First-principles data

* cubic yttrium oxide (Ia-3), N replacing O complexed with a vacancy on the Y sublattice, charge +1, spin 1/2, on the Y site with 6 O at a mean 2.28 Å, about C1 symmetry, nucleus: Y with 6 O at 2.22 to 2.43 Å, 3.62 Å from the atom with the most spin: HSE06 (remark: the isotropic part lacks core polarization) ⁸⁹Y HFC principal value (smallest in magnitude) 1.11 MHz, intermediate-magnitude principal value of the ⁸⁹Y hyperfine tensor 1.31 MHz, largest-magnitude principal value of the ⁸⁹Y hyperfine tensor 1.36 MHz
* monoclinic zirconia, Ta replacing Zr complexed with Y replacing Zr, charge -1, spin 1/2, about C1 symmetry, nucleus: Y with 7 O at 2.18 to 2.37 Å, part of the defect, 3.34 Å from the atom with the most spin: HSE06 (remark: hardly checked against measurements for such a metal; the isotropic part lacks core polarization) ⁸⁹Y HFC principal value (smallest in magnitude) -0.97 MHz, intermediate-magnitude principal value of the ⁸⁹Y hyperfine tensor -1.07 MHz, largest-magnitude principal value of the ⁸⁹Y hyperfine tensor -1.49 MHz